We ran r²SCAN+U on triclinic Mn8Sb16O33 (#1) and found that its density is 5.29 g/cm³ and its energy above competing phases is 34 meV/atom.